| Compound | Symmetry | System | Functional | Remark | Result |
|---|---|---|---|---|---|
| Mn$_5$Co$_6$Ge | Immm, #71 | - | PET-OMat-S (machine-learned potential) | - | K$_0$ 218 GPa |
| Ti6PdSe2 | P-62m | - | r2SCAN meta-GGA | - | C$_{33}$ 213.1 GPa; C$_{44}$ 74.10 GPa; ν$_{VRH}$ 0.290; isotropic aggregate V$_P$ 6.104 km s⁻¹; v$_t$ (polycrystal) 3.319 km s⁻¹; θ$_D$^el 435.5 K |
| BaLaZnNbO$_6$ | P1, #1 | - | DFT (PBEsol) | doubtful | m$_h$* (harmonic average over directions) 0.920 mₑ |
| Pb$_3$Si$_3$N$_8$ | P$\bar{6}$, #174 | +1.6% equibiaxial strain in (0001) | GW (G0W0@r2SCAN) | - | calculated VBM–CBM gap 0.87 eV |